DFT results

With PET-OMat-S (machine-learned potential), we obtain for Cu2SnS2Se [#36] a lowest zone-centre optic mode frequency (negative when imaginary) of 45.86 cm⁻¹, a lattice thermal conductivity at 300 K, averaged over x, y and z of 3.453 W/m-K and an orientation-averaged phonon thermal conductivity at 300 K for isotopically pure material of 3.494 W/m-K.
Calculations on TiNb5W2Al4 [#107] (+3.6% shear strain between [110] and [001]) with PBEsol yield a lowest zone-centre optic mode frequency (negative when imaginary) of 42.46 cm⁻¹.
Calculations on Zr6WPt [#139] (at 4.5 GPa) with EAM (force field) (remark: doubtful: it relaxed to a cell whose proportions differ from the given one's by over 8%) yield a lowest zone-centre optic mode frequency (negative when imaginary) of 51.37 cm⁻¹.
With PET-MAD-S 1.6+D3(BJ) (machine-learned potential), we obtain for Ca3Cd2Cu2As4 [#164] (-1.5% biaxial strain in the (11-20) plane) a lowest zone-centre optic mode frequency (negative when imaginary) of 50.59 cm⁻¹.